DFT results

With r2SCAN+SOC, we obtain for Te substituting for Sb (next to 1 Al, 2 Ga and 1 In) in InGa4AlSb6 [P2] (1 in 24) (remark: doubtful: it includes the strain energy of another functional's geometry) an energy of substitution of 0.18 eV.